Q: What does PBEsol on r2SCAN+rVV10 geometries give for a slab model of the monoclinic Hf0.5Zr0.5O2 (-111) surface (P21/c, free-standing, 6 cation layers) (Hf and Zr in alternate planes, bare, 1 Zn on Hf sites and 1 O vacancy per 44 Å² cell, dopants in the outermost cation layer) (remark: not checked against measurements)?
A: The solution energy, taking up wurtzite ZnO and giving off monoclinic HfO2 is 0.365 eV per Zn and the change in vacuum-level offset upon doping (face nearer the dopants minus far face) is 0.10 eV.

Task: estimate the PBEsol on r2SCAN+rVV10 geometries result for a free-standing (100) film of 6 cation layers cut from polar orthorhombic (Pca21) ZrO2 (polar axis c, 1×2 cell, bare, doped with 1 Zn for Zr and 1 O vacancy per 51 Å² cell, dopants in the second cation layer) (remark: not checked against measurements).
Answer: solution energy, taking up wurtzite ZnO and giving off monoclinic ZrO2 0.810 eV per Zn and change in vacuum-level offset upon doping (face nearer the dopants minus far face) 0.17 eV